Task: estimate the RPBE result for Ru grain-boundary diffusion in the Σ = 11 (113)[1-10] symmetric tilt GB of FCC Cu (remark: the same calculation in r2SCAN missed its lab check).
Answer: solute segregation energy from the preferred site in bulk copper (negative for binding) 0.04 eV

Task: estimate the RPBE result for H diffusion along the coincidence interface of Cu(111) with O-terminated α-quartz SiO2(0001) (matched at 4:1 surface cells, rotated by 0°, SiO2 strained by 2.8% and 2.8%) (remark: the same calculation in r2SCAN missed its lab check; an idealized interface).
Answer: solute segregation energy from the preferred site in bulk copper (negative for binding) -1.05 eV

Task: estimate the DFT-PBEsol result for C diffusion along the Cu(111)/β-Si3N4(0001) coincidence interface (matched at 9:1 surface cells, rotated by 0°, Si3N4 strained by -0.3% and -0.3%) (remark: the same calculation in r2SCAN missed its lab check; an idealized interface).
Answer: solute segregation energy from the preferred site in bulk copper (negative for binding) -0.99 eV

Q: What does RPBE give for Cl diffusion along the coincidence interface of Cu(111) with Ta-terminated rock-salt TaN(111) (matched at 13:9 surface cells, rotated by 13.9°, TaN strained by -2.3% and -2.3%) (remark: the same calculation in r2SCAN missed its lab check; an idealized interface)?
A: The solute segregation energy from the preferred site in bulk copper (negative for binding) is -0.73 eV.

Q: What does DFT-r2SCAN give for Zn interfacial diffusion along the coincidence boundary between Cu(111) and 3C-SiC(111) terminated by Si (matched at 13:9 surface cells, rotated by 13.9°, SiC strained by -1.4% and -1.4%) (remark: this method missed its lab check; an idealized interface)?
A: The solute segregation energy from the preferred site in bulk copper (negative for binding) is 0.00 eV.

Q: What does RPBE give for Cl diffusion along the coincidence interface of Cu(001) with TiN(001) (matched at 13:9 surface cells, rotated by 33.7°, TiN strained by 1.5% and 1.5%) (remark: the same calculation in r2SCAN missed its lab check; an idealized interface)?
A: The solute segregation energy from the preferred site in bulk copper (negative for binding) is -1.69 eV.

Task: estimate the RPBE result for Ag diffusion along the coincidence interface of Cu(111) with Al-terminated α-Al2O3(0001) (matched at 13:4 surface cells, rotated by 13.9°, Al2O3 strained by -4.2% and -4.2%) (remark: the same calculation in r2SCAN missed its lab check; an idealized interface; metastable, as the host can rebuild around the defect; the cell's two interfaces act on each other across the thin layer).
Answer: solute segregation energy from the preferred site in bulk copper (negative for binding) -0.56 eV